DFT results

Calculations on interstitial Mn in 2H-WSe2 (P63/mmc) with r²SCAN+rVV10 with HSE06 band edges (remark: a lower state may be missing; less sure for a partly filled d or f shell; a charge may not be stable) yield a double donor level (2+/+) above E_v of 1.00 eV, a double donor level (2+/+) below E_c of 0.50 eV, a donor level (+/0) above E_v of 1.21 eV, a donor level (+/0) below E_c of 0.30 eV, an acceptor level (0/-) above E_v of 1.40 eV and an acceptor level (0/-) below E_c of 0.10 eV. Calculations on O interstitial in amorphous InGaZnO4 (at a site where it rests at charge 0 as a peroxide ion, with O bonded to Ga at 1.85 Å, In at 2.28 Å, In at 2.29 Å, and O bonded to Zn at 1.96 Å, In at 2.22 Å) with DFT-HSE06 (remark: a learned potential made the glass; not checked against measurements, and a related check on crystals missed; one site in one model) yield a transition level (0/2-) above E_v of 1.47 eV. Calculations on an interstitial W atom (W_i) in 4H-SiC (P63mc, No. 186) (net spin moment: 1 μB for charge +3, 0 μB for charge +2) with DFT-r2SCAN (remark: this method missed its lab check) yield a triple donor level (3+/2+) above E_v of 0.24 eV and a triple donor level (3+/2+) below E_c of 2.37 eV. Calculations on interstitial Mo inside the layer of free-standing Janus 2H-MoSSe monolayer with DFT-HSE06 (remark: the same atoms are lower as another defect; such values missed their lab check) yield a double donor level (2+/+) above E_v of -0.47 eV, a double donor level (2+/+) below E_c of 2.57 eV, an ε(+2/+1) − E_vac of -6.53 eV, a donor level (+/0) above E_v of 0.34 eV, a donor level (+/0) below E_c of 1.77 eV and an ε(+1/0) − E_vac of -5.73 eV. Calculations on an interstitial Cr atom (Cr_i) in α-AlF3 with r²SCAN with HSE06 band edges (remark: a lower state may be missing; less sure for a partly filled d or f shell; an unsure finite-size correction; the host's gap may be too narrow) yield a double donor level (2+/+) above E_v of 5.66 eV and a double donor level (2+/+) below E_c of 4.86 eV. Calculations on a N dopant on an O site (NO) in t-ZrO2 with DD-RSH-CAM (remark: this method missed its lab check) yield a double donor level (2+/+) above E_v of 2.97 eV, a double donor level (2+/+) below E_c of 3.70 eV, a transition level (+/-) above E_v of 3.10 eV and a transition level (+/-) below E_c of 3.57 eV. Calculations on C on S's site beside a vacancy of S in the same plane in free-standing monolayer 2H-MoS2 with dielectric-dependent range-separated hybrid r²SCAN (remark: a charge is only barely stable; such values missed their lab check) yield a double acceptor level (-/2-) above E_v of 2.72 eV, a double acceptor level (-/2-) below E_c of 0.03 eV and an ε(-1/-2) − E_vac of -3.94 eV. With DFT-HSE06, we obtain for Ta on Dy's site in Dy2O3 (Ia-3) (on the 24d site with 6 O neighbours at a mean 2.28 Å) (remark: spin-orbit coupling matters here, and is left out; less sure for a partly filled d or f shell; the host's gap may be too narrow) an acceptor level (0/-) above E_v of 5.17 eV and an acceptor level (0/-) below E_c of 0.30 eV. With DFT-HSE06, we obtain for substitutional Mg (MgGe) in diamond-cubic Ge (most stable geometry for each charge state) a double acceptor level (-/2-) above E_v of 0.19 eV, a pressure dependence of the (-1/-2) level above E_V, d(E_T − E_V)/dP of 7 meV/GPa and a d(E_C − E_T)/dp, -1/-2 level of 43 meV/GPa. In the lab, Ge (Fd-3m) shows a defect level above the valence band of 35.85 meV (for Mg, neutral double acceptor, optical absorption and/or photoconductivity). Calculations on Er on Hf's site in HfZrO4 (Cmmm) with DD-RSH-CAM (remark: a lower state may be missing; the carriers may be the host's own; a charge may not be stable; this method missed its lab check; 4f levels left out) yield a donor level (+/0) above E_v of 0.80 eV and a donor level (+/0) below E_c of 5.65 eV. Calculations on an interstitial H atom next to an interstitial H atom (H_i–H_i) in wurtzite GaN (most stable geometry for each charge state) with DFT-HSE06 (remark: the pair may not be bound; not checked against measurements) yield a transition level (2+/0) above E_v of 1.83 eV, a pressure dependence of the (+2/0) level above E_V, d(E_T − E_V)/dP of -23 meV/GPa and a d(E_C − E_T)/dp, +2/0 level of 62 meV/GPa. Calculations on substitutional Ru (RuC) in diamond (C) (most stable geometry for each charge state) with DD-r²SCAN yield a donor level (+/0) above E_v of 0.21 eV, a pressure dependence of the (+1/0) level above E_V, d(E_T − E_V)/dP of -1 meV/GPa and a d(E_C − E_T)/dp, +1/0 level of 7 meV/GPa.